DFT results

crystal & system & functional & remark & result \\
\hline
product complex of the gas-phase ligand exchange Co(acac)2 + AlH3 → CoH(acac) + AlH2(acac) & quartet; acac: acetylacetonate & PW6B95-D3(BJ)//ωB97X-D3(BJ) & not checked against measurements & H$_{rel}$ (298 K, separated reactants as zero) -157.1 kJ/mol \\
aqueous-phase scission of the germanium–tellurium bond in GeH$_{2}$(OH)-TeGeH$_{3}$ (a molecular model for GeTe) by HF & 3 extra explicit H2O, [etchant] = 1 M, associative pathway & B3LYP-D4/C-PCM & this method missed its lab check & Gibbs energy change at 25 °C on going from the structure at the foot of the ωB97M-V barrier to the one at its top 76.2 kJ/mol \\
elementary step SiH$_{2}$(CH$_{3}$)$_{2}$* + * → SiH$_{2}$CH$_{3}$* + CH$_{3}$* on Co(0001) & - & RPBE//rev-vdW-DF2 & not checked against measurements & reaction energy at infinite separation of the adsorbed species -0.71 eV \\
HfO$_{2}$ on Si(110) with an interfacial SiO$_{2}$ layer & O atom (bonded to 3 Si at 1.77 to 1.96 Å; 2.0 Å from the defect's centre; 1.0 Å into the amorphous SiO2 from the Si/SiO2 interface at the channel's upper face) at a Si dangling bond (backed by three Si, a centre of the Pb family) (charge +1; 0.5 Å into the Si from the Si/SiO2 interface at the channel's upper face) in a stack & r²SCAN ΔSCF on HSE06 geometries & atoms' shifts narrowly missed their lab check; one small model of the interface & E$_{B}$(O 1s) − mean E$_{B}$(O 1s, interior of defect-free a-SiO$_{2}$ on the upper channel face) 0.97 eV \\
gallium(III) arsenide (GaAs) & As$_\text{Ga}$, charge +1, spin 1/2, about Td symmetry, nucleus: Ga with 4 As at 2.45 to 2.46 Å, 4.7 Å from the atom with the most spin, mean of 6 alike & HSE & the isotropic part lacks core polarization & ⁶⁹Ga isotropic hyperfine coupling 1.82 MHz; anisotropic part (A∥ − a$_{iso}$)/2 of the ⁶⁹Ga hyperfine interaction 0.09 MHz \\
cyclo[C(C)CCHCHCHCH](ads) → CCHCHCHCHCC(ads) on Ru(10$\bar{1}$5) & - & harmonic transition-state theory on r²SCAN+rVV10//rev-vdW-DF2 & the same calculation in rev-vdW-DF2 missed its lab check on barriers & log10(k$_{1}$/s⁻¹), forward step, T = 200 °C 4.7; log10(k$_{1}$/s⁻¹), forward step, T = 300 °C 6.2; log10(k$_{1}$/s⁻¹), forward step, T = 400 °C 7.3; log10(k$_{rev}$/s⁻¹) at 300 °C 8.7 \\
reaction SiClOC(CH3)(CHC(CH3)(O))* → SiOC(CH3)(CHC(CH3)(O))* + Cl* on Ni/Si-terminated NiSi(010) (axes b < a < c) & - & RPBE//rev-vdW-DF2 & not checked against measurements & reaction energy at infinite separation of the adsorbed species 0.01 eV \\
InGaZnO$_{4}$ in a low-density amorphous state at 5.53 g/cm³ & Zn atom (bonded to 5 O; 3.67 Å from the defect) at interstitial H (charge +1; as a hydroxyl; nearest metals In at 2.6 Å, In at 2.6 Å, Zn at 2.8 Å, Ga at 3.0 Å and Ga at 3.0 Å) & r²SCAN & such values missed their lab check; a learned potential made the glass & ⁶⁷Zn quadrupolar coupling constant C_Q -12.1 MHz; η$_{Q}$ 0.61 \\